DFT results

PtS2 (platinum disulfide) (space group No. 164), atomically thin sheet, thickness of 4 layers by PBE+D3(BJ) => valence band maximum below the vacuum level 5.31 eV